DFT results

Crystal	Symmetry	System	Theory	Remark	Metastable charge-state transition level (5+/4+) referenced to the VBM [eV]	Metastable charge-state transition level (5+/4+) under the CBM [eV]
monoclinic HfO2	P21/c	La on Hf's site next to S on O's site	HSE06 hybrid DFT	La_Hf–S_O(+5) may not be converged; the host may rearrange around La_Hf–S_O(+5); a level of La_Hf–S_O may be missing	1.81	3.88